First-principles data

According to HSE06 on r2SCAN geometries, a Zn atom (bonded to 4 O; 2.60 Å from the defect) at interstitial H (charge -1; as a hydroxyl; nearest metals Zn at 2.6 Å, In at 2.7 Å, In at 2.7 Å, In at 2.7 Å and In at 2.9 Å) in amorphous InGaZnO4 (cooled at 270 K/ps) (remark: such values missed their lab check; a learned potential made the glass; it may ionize in a larger cell; metals trap two of the electrons, and in HSE06 such forms are almost never as stable as charge +1) has a ⁶⁷Zn C_Q of 29.6 MHz.